According to vdW-DF2, Li₄TaIr₃O₈ [No. 166] has a formation energy per atom of -1.7 eV/atom. At the rSCAN level, K₂Mg₅Sn₃ [No. 139] (remark: doubtful: it includes the strain energy of another functional's geometry) shows a formation energy per atom of -0.3 eV/atom. According to PET-OMAD-S (machine-learned potential), ZrSi₅N₈ [No. 216] has a formation energy per atom of -1.1 eV/atom. As measured, ZnSe (F-43m) has a formation enthalpy of -163 kJ/mol (298 K). At the r²SCAN+rVV10 level, ZnSe [No. 129] shows a formation energy per atom of -0.6 eV/atom. At the PBE+U level, EuPt₂C₂ [No. 70] shows a formation energy per atom of 0.3 eV/atom. At the SevenNet-0 (machine-learned potential) level, Sn2PbSi [R3m] (remark: doubtful: it relaxed to a cell whose proportions differ from the given one's by over 8%) shows a formation energy per atom of 0.2 eV/atom. According to AM05, Sr2AgTlO4 [P4/mmm] has a formation energy per atom of -1.4 eV/atom. According to LDA, Sc₂SeTe₂ [No. 166] has a formation energy per atom of -1.4 eV/atom. At the r2SCAN level, B₂NP [No. 164] shows a formation energy per atom of 1.3 eV/atom. According to PBE, TiSi₂O₆ [No. 5] has a formation energy per atom of -2.9 eV/atom. According to AM05, Sn₃ZnSeTe₃ [No. 160] has a formation energy per atom of -0.2 eV/atom. According to PBE, FeCo₂NiB₂ [No. 8] has a formation energy per atom of -0.2 eV/atom.